DFT results

R$\bar{3}$m YOF(01$\bar{1}$2) with a Cmc2$_{1}$ Ag$_{2}$GeS$_{3}$(010) overlayer, lattice match 2; r2SCAN+rVV10; ideal work of separation: 0.947 J m⁻²; shortest distance across the interface: 1.82 Å; interface dipole potential: 1.17 eV
P6$_{3}$/mmc Zr$_{2}$N$_{2}$S(0001) with a P$\bar{4}$m2 HgCdTe$_{2}$(100) [zincblende (110)] overlayer; r2SCAN+rVV10; ideal work of separation: 0.380 J m⁻²; shortest distance across the interface: 2.34 Å; interface dipole potential: 0.177 eV
Fm-3m Ag(110) on P42/mnm IrO2(110), fit 2; r2SCAN+rVV10; ideal work of separation: 1.74 J m⁻²; shortest distance across the interface: 2.30 Å; junction contact potential: -1.82 eV
P6$_{3}$/mmc VP(10$\bar{1}$0) with an I4$_{1}$md TaAs(001) overlayer; r2SCAN+rVV10; ideal work of separation: 1.46 J m⁻²; shortest distance across the interface: 2.31 Å; junction contact potential: -0.513 eV
P2/c InTaO$_{4}$(010) with a R$\bar{3}$m B$_{6}$O(0001) overlayer; r2SCAN+rVV10; ideal work of separation: 3.35 J m⁻²; shortest distance across the interface: 1.42 Å; interface dipole potential: 1.24 eV
I4/m Ga$_{2}$Te$_{5}$(101) with a F$\bar{4}$3m GaN(110) overlayer; r2SCAN+rVV10; ideal work of separation: 0.788 J m⁻²; shortest distance across the interface: 1.91 Å; interface dipole potential: 0.154 eV
Pn$\bar{3}$m Cu$_{2}$O(110) with a R$\bar{3}$m RbDyS$_{2}$(10$\bar{1}$4) overlayer; r2SCAN+rVV10; ideal work of separation: 1.20 J m⁻²; shortest distance across the interface: 2.10 Å; interface dipole potential: -1.63 eV
P4$_{3}$2$_{1}$2 Cu$_{2}$S(100) with a Cc Cu$_{2}$SiSe$_{3}$(010) overlayer; r2SCAN+rVV10; ideal work of separation: 0.541 J m⁻²; shortest distance across the interface: 2.22 Å; interface dipole potential: 0.0412 eV